Calculated properties

Compound; Space group; System; Method; Remark; top zone-centre optical mode [1/cm]
GeCS4; I-4, no. 82; on the lattice of GeSiS4; DFT-PBEsol; without LO-TO splitting; 646
CdZnSe2; R3m; +4.5% biaxial strain in the (0001) plane, other dimensions held; DFT-PBEsol; without LO-TO splitting; 193